First-principles data

Formula, Space group, Functional, Remark, Result, expt.
ordered ZrFeIrGa0.5Al0.5, "P-4m2, #115", r²SCAN, "metallic, and in good metals electrons carry most of the heat", K/G 2.79; longitudinal sound velocity 4.93 km s⁻¹; transverse acoustic velocity 2.43 km s⁻¹; average elastic wave velocity vm 2.73 km s⁻¹; Debye temperature 326 K; minimum lattice thermal conductivity 0.88 W m-1 K-1, -
CsScVF6, Imma, r2SCAN+U, -, formation energy per atom -3.62 eV/atom, -
YAgIn, "Pnma, #62", r²SCAN, -, "ε″ (interband, 0.5 eV) 37; ε″ (interband, 0.75 eV) 39; ε″ (interband, 1 eV) 41; ε″ (interband, 1.25 eV) 26; ε″ (interband, 1.5 eV) 17; ε″ (interband, 2 eV) 9.9", -
Ba2EuReO6, Fm-3m, r²SCAN, -, "ε″ (interband, 0.5 eV) 26; ε″ (interband, 0.75 eV) 15; ε″ (interband, 1 eV) 0.22; ε″ (interband, 1.25 eV) 0.01; ε″ (interband, 1.5 eV) 0.00; ε″ (interband, 2 eV) 0.00", -
tetragonal Mg2TiO4, -, r2SCAN shifted to the HSE06 gap, -, RI (long-wavelength limit) 1.92; ion-clamped dielectric constant 3.70; index of refraction at 589 nm 1.97; optical birefringence (λ → ∞) 0.003; Δn at 589 nm 0.003; Abbe number 31, "Mg2TiO4 (cubic, Fd-3m): refractive index = 1.959 (at 589 nm)"
CaAgF5, P-1, r²SCAN, -, electron density-of-states effective mass 12 m_e; effective density of states in the conduction band at 300 K 1.1e+21 cm⁻³; energy separation between the two lowest conduction bands 0.18 eV; hole effective mass mp* 41 m_e; DOS effective mass m*_DOS (holes) 22 m_e; effective valence band density of states (300 K) 2.6e+21 cm⁻³, -
La2Rh4GaP3, "P-4m2, #115", r²SCAN, -, modulus of the gallium nuclear quadrupole coupling e²Qq/h 26.9 MHz; highest ν_NQR(Ga) 13.5 MHz, -
K2BaCeSe4, "P2/m, #10", r2SCAN+rVV10, -, me* along b 7.1 m_e, -
SrCuTaS4, P21/m, r2SCAN+rVV10, -, volume 24.4 Å³ per atom, -
LiTlVI6, C2, r2SCAN+U+rVV10, -, formation energy per atom -0.64 eV/atom, -
BaRhGe, "P4/nmm, #129", r2SCAN+rVV10, -, volume-normalized absorption cross section of a small nanosphere in water (400–700 nm) 20 μm²/μm³; volume-normalized absorption cross section of a small nanosphere in water (700–1350 nm) 6.7 μm²/μm³, -
MnAm2O2Se2, P-4m2, r²SCAN, -, Am–O nearest-neighbor distance 2.32 Å; Mn–Se nearest-neighbor distance 2.53 Å, -